r2SCAN gives Zr5Ir in C2/m a shear modulus of 45.4 GPa, a Young's modulus of 119 GPa, a Poisson ratio of 0.31, a density of 8.45 g/cm³, a hydrostatic bulk modulus of 105 GPa and a universal anisotropy index of 0.50.